TaMo₇ [P4/mmm, No. 123] / r²SCAN / density 11.09 g/cm³ / mean distance to the nearest neighbour 2.741 Å / lattice constant a 4.482 Å / lattice constant c 6.355 Å / mean distance from the Ta site to its 8 nearest neighbours 2.758 Å
C₁₉H₁₄F₆N₂ [P1̄, No. 2] / r²SCAN+D3(BJ) (remark: doubtful: the cell isn't fully relaxed) / theoretical smallest direct gap 1.980 eV
Zr5TaSiC3 [P3m1], on the lattice of Ti5TaSiC3 / PBEsol / density of states within about 0.2 eV of the Fermi level 0.434 states/eV per atom
Mo₂Ta₂S₃Te₅ [P3m1, No. 156], cell parameters taken from Mo₂V₂S₃Te₅ / r²SCAN+rVV10 (remark: doubtful: a label or description may not fit the structure that was computed) / mean distance from the Ta site to its first shell of neighbours 2.660 Å
ZrTi7N4 [Amm2], +0.8% uniaxial strain along [100] / GFN1-xTB (tight binding) / volume 12 Å³ per atom
AgSn2Te3 [Immm] / PBEsol / volume 28 Å³ per atom
NiRhTe [F4̄3m, No. 216] / WC / energy of formation 0.0 eV per atom
Zr₃CoPd₂Ge₃ [Amm2, No. 38] / MACE-MPA-0 (machine-learned potential) / lowest optical phonon at the zone centre (negative if imaginary) 88.84 cm⁻¹
Co3RhNi2 [P3m1] / MACE-MPA-0 (machine-learned potential) / bulk modulus 205 GPa
Cu4Hg2SnGeTe8 [Amm2] / HSE06 / theoretical smallest direct gap 0.229 eV
Mo₂CrRuN₄ [P3m1, No. 156], P3m1-type order, 4% pairs of dissimilar atoms / r²SCAN+rVV10 / energy of formation -0.3 eV per atom
IrN₂ [P2₁/c, No. 14], -0.5% [010] uniaxial strain / HSE06 / mean electron mass 1.43 electron masses
Ca₃Ta₂O₃S₄ [P6₃, No. 173] / HSE06 / volume 19 Å³ per atom
Ca₂LaInS₄ [Imma, No. 74], Imma-type order, 62% pairs of dissimilar atoms / r²SCANh (remark: doubtful: it includes the strain energy of another functional's geometry) / energy relative to the P2/m order 9.028 meV/atom
Mg₂HgS₂Te [Cm, No. 8] / PBEsol / elastic Debye temperature 204.3 K
WPd4Ag [Pmmm] / MACE-MPA-0 (machine-learned potential) (remark: without LO-TO splitting) / top optical phonon 191 cm⁻¹
TiMo₄Al [C2/m, No. 12], -0.75% [001] uniaxial strain / PBEsol / volume 15 Å³ per atom
MgHg2Zn2Se5 [C2221] / PET-OMat-S (machine-learned potential) / shear modulus (Hill average) 18.73 GPa / Young's modulus (Hill average) 49.62 GPa / Poisson's ratio (Hill average) 0.325 / longitudinal speed of sound in a polycrystal 3.515 km/s / transverse speed of sound in a polycrystal 1.790 km/s / elastic Debye temperature 199.0 K
CdHgSeTe [Pmm2, No. 25] / PBEsol / theoretical band gap 0.0 eV
Ni₄Au₃ [I4/mmm, No. 139] / r²SCAN (remark: doubtful) / energy of formation 0.1 eV per atom
PuAsTe [P4/nmm, No. 129] / r²SCAN-L / density of states within about 0.2 eV of the Fermi level 0.822 states/eV per atom / spin polarisation near the Fermi level 75.99 % / largest spin moment on one atom 4.815 μB
SbSeBr [P63mc] / MACE-MPA-0+D3(BJ) (machine-learned potential) / shear modulus (Hill average) 9.83 GPa / Young's modulus (Hill average) 25.36 GPa / elastic constant C11 44.97 GPa / elastic constant C12 25.05 GPa / elastic constant C13 8.96 GPa / elastic constant C33 23.04 GPa
Ti3PtS8 [R-3m], +4.5% biaxial strain in the (0001) plane, other dimensions held / HSE06+D3 / mean distance to the nearest neighbour 2.422 Å / shortest distance from S to its first shell of neighbours 2.409 Å / longest distance from S to its first shell of neighbours 2.450 Å
PbSn₂MgS₄ [P2/m, No. 10] / r²SCAN / energy of formation -0.7 eV per atom